Calculated properties

At the r2SCAN meta-GGA level, In2Ge2O7 (space group Fd-3m) shows an average second-order on-site IFC of In atoms of 210 N/m, an average second-order on-site IFC of Ge atoms of 436 N/m and an average second-order on-site IFC of O atoms of 253 N/m. At the r2SCAN meta-GGA level, rhombohedral La6BiO12 (space group R-3) shows an average second-order on-site IFC of La atoms of 143 N/m, an average second-order on-site IFC of Bi atoms of 381 N/m and an average second-order on-site IFC of O atoms of 110 N/m. At the r2SCAN+rVV10 level, orthorhombic SnSbF5 (space group Pbcm) shows an average second-order on-site IFC of Sn atoms of 135 N/m, an average second-order on-site IFC of Sb atoms of 292 N/m and an average second-order on-site IFC of F atoms of 88 N/m. According to r2SCAN meta-GGA, IrSn4 (space group P3121) has an average second-order on-site IFC of Ir atoms of 168 N/m and an average second-order on-site IFC of Sn atoms of 108 N/m. At the r2SCAN meta-GGA level, tetragonal AgRuO4 (space group I4_1/a) shows an average second-order on-site IFC of Ag atoms of 47 N/m, an average second-order on-site IFC of Ru atoms of 793 N/m and an average second-order on-site IFC of O atoms of 213 N/m. At the r2SCAN meta-GGA level, MgFe6Ge6 (space group P6/mmm) shows an average second-order on-site IFC of Mg atoms of 57 N/m, an average second-order on-site IFC of Fe atoms of 160 N/m and an average second-order on-site IFC of Ge atoms of 131 N/m. At the r2SCAN+U level, rhombohedral MgNiMn3O8 (space group R-3m) shows an average second-order on-site IFC of Mg atoms of 184 N/m, an average second-order on-site IFC of Ni atoms of 187 N/m, an average second-order on-site IFC of Mn atoms of 474 N/m and an average second-order on-site IFC of O atoms of 239 N/m. According to r2SCAN meta-GGA, Mn4RhS8 (space group C2/m) has an average second-order on-site IFC of Mn atoms of 150 N/m, an average second-order on-site IFC of Rh atoms of 191 N/m and an average second-order on-site IFC of S atoms of 132 N/m. According to r2SCAN+U, rhombohedral MgNiTi2O6 (space group R3) has an average second-order on-site IFC of Mg atoms of 158 N/m, an average second-order on-site IFC of Ni atoms of 182 N/m, an average second-order on-site IFC of Ti atoms of 391 N/m and an average second-order on-site IFC of O atoms of 219 N/m. According to r2SCAN meta-GGA, orthorhombic CaTa2O6 (space group Pnma) has an average second-order on-site IFC of Ca atoms of 109 N/m, an average second-order on-site IFC of Ta atoms of 511 N/m and an average second-order on-site IFC of O atoms of 232 N/m. At the r2SCAN+rVV10 level, monoclinic ordered Sb2Te1.5Se1.5 (space group Cm) shows an average second-order on-site IFC of Sb atoms of 74 N/m, an average second-order on-site IFC of Te atoms of 75 N/m and an average second-order on-site IFC of Se atoms of 60 N/m. At the r2SCAN meta-GGA level, BaGaAsO (space group P63mc) shows an average second-order on-site IFC of Ba atoms of 101 N/m, an average second-order on-site IFC of Ga atoms of 175 N/m, an average second-order on-site IFC of As atoms of 118 N/m and an average second-order on-site IFC of O atoms of 147 N/m. At the r2SCAN meta-GGA level, rhombohedral Y6MoO12 (space group R-3) shows an average second-order on-site IFC of Y atoms of 239 N/m, an average second-order on-site IFC of Mo atoms of 474 N/m and an average second-order on-site IFC of O atoms of 184 N/m. According to r2SCAN+U, monoclinic SrFe3(P2O7)2 (space group P2_1/c) has an average second-order on-site IFC of Sr atoms of 90 N/m, an average second-order on-site IFC of Fe atoms of 156 N/m, an average second-order on-site IFC of P atoms of 1015 N/m and an average second-order on-site IFC of O atoms of 356 N/m. According to r2SCAN+U, rhombohedral CrMoO3 (space group R-3) has an average second-order on-site IFC of Cr atoms of 340 N/m, an average second-order on-site IFC of Mo atoms of 345 N/m and an average second-order on-site IFC of O atoms of 232 N/m. At the r2SCAN+rVV10 level, trigonal Mg2In2Se5 (space group P-3m1) shows an average second-order on-site IFC of Mg atoms of 66 N/m, an average second-order on-site IFC of In atoms of 149 N/m and an average second-order on-site IFC of Se atoms of 106 N/m. At the r2SCAN meta-GGA level, monoclinic NaCaAlF6·H2O (space group P2_1/c) shows an average second-order on-site IFC of Na atoms of 47 N/m, an average second-order on-site IFC of Ca atoms of 143 N/m, an average second-order on-site IFC of Al atoms of 393 N/m, an average second-order on-site IFC of O atoms of 594 N/m, an average second-order on-site IFC of H atoms of 280 N/m and an average second-order on-site IFC of F atoms of 130 N/m. According to r2SCAN meta-GGA, monoclinic ThTi2O6 (space group C2/c) has an average second-order on-site IFC of Th atoms of 232 N/m, an average second-order on-site IFC of Ti atoms of 353 N/m and an average second-order on-site IFC of O atoms of 197 N/m. At the r2SCAN+rVV10 level, trigonal InSb2Se3 (space group P-3m1) shows an average second-order on-site IFC of In atoms of 95 N/m, an average second-order on-site IFC of Sb atoms of 98 N/m and an average second-order on-site IFC of Se atoms of 79 N/m. According to r2SCAN meta-GGA, Rh2Al5 (space group P63/mmc) has an average second-order on-site IFC of Rh atoms of 190 N/m and an average second-order on-site IFC of Al atoms of 130 N/m. According to r2SCAN+U, orthorhombic ErMn2O5 (space group Pbam) has an average second-order on-site IFC of Er atoms of 209 N/m, an average second-order on-site IFC of Mn atoms of 418 N/m and an average second-order on-site IFC of O atoms of 228 N/m. At the r2SCAN meta-GGA level, rhombohedral Ta3P6TeO24 (space group R3) shows an average second-order on-site IFC of Ta atoms of 538 N/m, an average second-order on-site IFC of P atoms of 950 N/m, an average second-order on-site IFC of Te atoms of 280 N/m and an average second-order on-site IFC of O atoms of 333 N/m. According to r2SCAN meta-GGA, anti-Ruddlesden–Popper Ca4As2O (space group I4/mmm) has an average second-order on-site IFC of Ca atoms of 92 N/m, an average second-order on-site IFC of As atoms of 81 N/m and an average second-order on-site IFC of O atoms of 133 N/m. At the r2SCAN meta-GGA level, tetragonal LiMnSb (space group P4/nmm) shows an average second-order on-site IFC of Li atoms of 32 N/m, an average second-order on-site IFC of Mn atoms of 80 N/m and an average second-order on-site IFC of Sb atoms of 109 N/m. At the r2SCAN meta-GGA level, trigonal Yb2O2(CN2) (space group P-3m1) shows an average second-order on-site IFC of Yb atoms of 244 N/m, an average second-order on-site IFC of C atoms of 866 N/m, an average second-order on-site IFC of O atoms of 201 N/m and an average second-order on-site IFC of N atoms of 487 N/m. According to r2SCAN+U, trigonal NiPdV2O8 (space group P-3m1) has an average second-order on-site IFC of Ni atoms of 183 N/m, an average second-order on-site IFC of Pd atoms of 578 N/m, an average second-order on-site IFC of V atoms of 701 N/m and an average second-order on-site IFC of O atoms of 257 N/m. At the r2SCAN+rVV10 level, orthorhombic CaLaAuTe3 (space group Cmcm) shows an average second-order on-site IFC of Ca atoms of 39 N/m, an average second-order on-site IFC of La atoms of 97 N/m, an average second-order on-site IFC of Au atoms of 47 N/m and an average second-order on-site IFC of Te atoms of 81 N/m. At the r2SCAN meta-GGA level, orthorhombic CaTi3O7 (space group Pnma) shows an average second-order on-site IFC of Ca atoms of 122 N/m, an average second-order on-site IFC of Ti atoms of 508 N/m and an average second-order on-site IFC of O atoms of 236 N/m. According to r2SCAN+rVV10, Zn(O2)F2 (space group P2/c) has an average second-order on-site IFC of Zn atoms of 183 N/m, an average second-order on-site IFC of O atoms of 404 N/m and an average second-order on-site IFC of F atoms of 114 N/m. According to r2SCAN+U, tetragonal MgMn5O8 (space group I-4m2) has an average second-order on-site IFC of Mg atoms of 176 N/m, an average second-order on-site IFC of Mn atoms of 294 N/m and an average second-order on-site IFC of O atoms of 205 N/m. At the r2SCAN meta-GGA level, Cs2NbF6 (space group P-3m1) shows an average second-order on-site IFC of Cs atoms of 34 N/m, an average second-order on-site IFC of Nb atoms of 524 N/m and an average second-order on-site IFC of F atoms of 93 N/m. At the r2SCAN+U level, triclinic K2UCl6 (space group P-1) shows an average second-order on-site IFC of K atoms of 25 N/m, an average second-order on-site IFC of U atoms of 251 N/m and an average second-order on-site IFC of Cl atoms of 56 N/m.